PW91 run on Ru₂N (space group R3̄m), +1.8% shear, axes [0001] and [11̄00] finished: density of states N(E) averaged over approximately E_F ± 0.2 eV = 1.090 states/eV per atom, average Fermi velocity = 4.238 10⁵ m/s, strain energy per atom = 0.439 meV per atom, shear stress τ = 0.715 GPa
optB86b-vdW run on Nb2Se5 (space group I4/mmm) finished: density of states N(E) averaged over approximately E_F ± 0.2 eV = 0.539 states/eV per atom
GGA-PBE run on ordered Sn₀.₂₅Si₀.₂₅Ge₀.₅ (space group P3m1), +2.4% [11̄00] uniaxial strain finished: length of lattice vector a = 4.240 angstrom, c = 13.68 angstrom, density = 4.626 g/cm^3, average distance from each atom to its closest neighbor = 2.509 angstrom, minimum distance from Ge to its nearest neighbors = 2.440 angstrom, largest Ge–ligand distance in the first coordination shell = 2.685 angstrom
PBE+D3(BJ) run on ZnSnO₂ (space group P4mm) (remark: without LO-TO splitting) finished: highest-frequency Γ mode without LO–TO splitting = 518 1/cm